Within PBEsol, MgMnRu2 (R-3m) is found to have a volume of 13.3 Å³ per atom.